Calculated properties

crystal & symmetry & theory & result \\
\hline
monoclinic SrZn$_{2}$Cl$_{5}$F & Cm & r2SCAN & highest Γ-point phonon frequency of the simulation cell 382.9 cm-1 \\
monoclinic BaLaN$_{4}$ & C2 & PET-OMAD-S (machine-learned potential) & Hill shear modulus 24.70 GPa; Young's modulus (Voigt–Reuss–Hill average) 64.83 GPa; ν$_{VRH}$ 0.313; longitudinal wave speed c$_{L}$ in a polycrystal 4.034 km s⁻¹; shear sound speed (polycrystalline) 2.106 km s⁻¹; Debye temperature derived from elastic moduli 275.4 K \\